Calculated properties

enol tautomer of hexafluoroacetylacetone adsorbed on a bare copper (100) surface, molecularly adsorbed at 0.99 per nm² by r²SCAN+rVV10 => Q_Bader(adsorbate), net -1.06 e, adsorbate-induced work-function shift, Δφ 0.36 eV
rhombohedral LaAlO3 (space group R-3c), fluorine replacing oxygen adjacent to nitrogen replacing oxygen (F_O–N_O), minimum-energy configuration at every charge state by HSE06 (remark: rough, as the host's stress is far from linear; its two charges lie on unlike sites or axes; not checked against measurements) => pressure coefficient of the (+1/0) charge transition level with respect to the valence band edge -2 meV/GPa, pressure coefficient of EC − ε(+1/0) -7 meV/GPa
gaseous GaF2Br, name: bromodifluorogallium by binary-encounter-Bethe (BEB) theory on G0W0 levels//ωB97X-D3(BJ) (remark: not checked against measurements) => rate coefficient for ionization by electron impact (Maxwell–Boltzmann distribution, k_BT_e = 2 eV) 9.4e-17 m³/s, rate coefficient for ionization by electron impact (Maxwell–Boltzmann distribution, k_BT_e = 3 eV) 1e-15 m³/s, rate coefficient for ionization by electron impact (Maxwell–Boltzmann distribution, k_BT_e = 5 eV) 8.3e-15 m³/s, rate coefficient for ionization by electron impact (Maxwell–Boltzmann distribution, k_BT_e = 10 eV) 5e-14 m³/s
TiSi2O6 glass, reaction Ti-O + NH3 → Ti-NH2 + H-O of one molecule with one Ti-O bond, local geometry of one site picked for a low-energy final state: 2.18 Å bond from the attacked Ti (6 O ligands) to the leaving O (bound to 3 Ti, angles to the bond 92° and 98°) by r²SCAN+rVV10 (remark: a learned potential made the glass) => calculated Γ-point band gap of the cell before the molecule is introduced 3.71 eV, calculated Γ-point band gap of the supercell in the pre-reaction complex 3.55 eV, calculated Eg(Γ) at the transition state 3.47 eV, calculated zone-center band gap of the reacted supercell 3.52 eV
elementary step CH3CH2OH(ad) → CH3CHOH(ad) + H(ad) on acac-modified Mo(110) (ligand density 2.3 nm⁻²), 1.75 nm² cell, acac: acetylacetonate by rev-vdW-DF2 (remark: this method missed its lab check on clean surfaces' barriers; the layer has a lower arrangement that the search missed) => activation barrier relative to the adsorbed reactant 1.06 eV, reverse activation energy relative to the separately adsorbed products 1.07 eV
Zn_4/θ-TaN(0001) with 1 ML NH occupying the next N sites, best structure from the search, no reaction with the substrate by r²SCAN+rVV10 (remark: this method missed its lab check; includes a change of depth between the clusters; a larger cell may hold a lower, longer shape; the program warned about an electronic state; the slab's magnetism may be an artefact; an idealized termination) => ΔE for detaching one adatom to infinite separation on the surface 1.07 eV, energy to split into supported clusters of 2 and 2 atoms 1.41 eV
ordered Hf0.5Zr0.5O2 (space group Pc), scandium replacing hafnium adjacent to tantalum replacing hafnium (Sc_Hf–Ta_Hf), polar orthorhombic phase, Hf and Zr in alternate (001) planes, charge -1, spin 1/2, about C1 symmetry, nucleus: Zr with 7 O at 2.04 to 2.26 Å, 3.44 Å from the atom with the most spin by PBEsol on HSE06 geometries (remark: not checked against measurements; the sign means little, as η is near 1) => e²qQ/h (⁹¹Zr) -18.8 MHz
In-Ga-Zn oxide (amorphous, 1:2:1 metal atomic ratio), O atom (bonded to 2 Ga and 1 Zn; 2.48 Å from the defect) at interstitial H (charge -1; as a hydroxyl; nearest metals Ga at 2.3 Å, Ga at 2.4 Å, In at 2.5 Å, Ga at 2.6 Å and In at 2.9 Å) by r²SCAN (remark: such values missed their lab check; a learned potential made the glass; metals trap two of the electrons, and in HSE06 such forms are almost never as stable as charge +1; includes a lasting rearrangement of the glass) => ¹⁷O quadrupolar coupling constant C_Q 5.86 MHz, electric-field-gradient (EFG) asymmetry η 0.27
a-In-Zn-O (cation ratio In:Zn = 1:5), O atom (bonded to 3 In and 1 Zn; 3.87 Å from the defect) at an O vacancy holding two H (charge +2; as one H on metal and a hydroxyl; the missing O was bonded to 2 In and 2 Zn; nearest metals Zn at 1.9 Å, Zn at 1.9 Å, In at 2.6 Å, In at 2.9 Å and Zn at 3.3 Å) by LAK on r²SCAN geometries (remark: such values missed their lab check; a learned potential made the glass) => ¹⁷O quadrupolar coupling constant C_Q -2.41 MHz
In-Ga-Zn oxide (amorphous, 3:1:2 metal atomic ratio), In atom (with a share of the trapped electrons; neighbours O at 2.18, 2.25, 2.26, 2.36 and 2.43 Å; nearest metal Zn at 2.84 Å; 1.83 Å from the defect) at an O vacancy (charge 0; the missing O was bonded to 1 In and 2 Zn; nearest metals Zn at 1.7 Å, Zn at 1.8 Å, In at 1.8 Å, In at 3.2 Å and Ga at 3.5 Å) by r²SCAN (remark: a learned potential made the glass) => excess s-electron population in the atomic sphere over that of the same atom in the absence of the defect 0.09
alpha-GaN, manganese replacing gallium adjacent to sulfur replacing nitrogen (Mn_Ga–S_N), minimum-energy configuration at every charge state by HSE06 (remark: its two charges lie on unlike sites or axes; not checked against measurements) => (+1/0) charge transition level above the VBM at -1.5% hydrostatic volume change 1.280 eV, (+1/0) charge transition level above the VBM at +1.5% hydrostatic volume change 1.201 eV, Fermi level above EV at which the stable charge state changes between +1 and 0, with -2% biaxial strain in the (001) plane 1.219 eV, Fermi level above EV at which the stable charge state changes between +1 and 0, with +2% biaxial strain in the (001) plane 1.139 eV, ε(+1/0) − E_VBM for the lowest-energy orientation under [100] uniaxial stress at -1% strain 1.221 eV, ε(+1/0) − E_VBM for the lowest-energy orientation under [100] uniaxial stress at +1% strain 1.240 eV
4H-SiC (space group P63mc), chromium replacing carbon (Cr_C), 4H polytype, quasi-cubic C site, neutral charge state with 2 unpaired electrons, Cr relaxed off-site into an interstitial–vacancy-like pair, directionally averaged by r²SCAN + T-matrix and Boltzmann transport (remark: this method missed its lab check; leaves out scattering by the defect's spin or reorientation) => κL at 300 K with 1 × 10¹⁷ defects/cm³ 426 W/mK, lattice thermal conductivity at 300 K for a defect concentration of 1 × 10¹⁸ cm⁻³ 408 W/mK, lattice thermal conductivity at 300 K for a defect concentration of 1 × 10¹⁹ cm⁻³ 313 W/mK, kph (300 K, defect conc. 1e20 cm⁻³) 161 W/mK